Formula & Method & E − E_initial [eV] \\
\hline
Si: the Si(001) surface with 2 Ge, 1 Sb and 1 Si added, structure b948b3 & PBEsol & -1.63 \\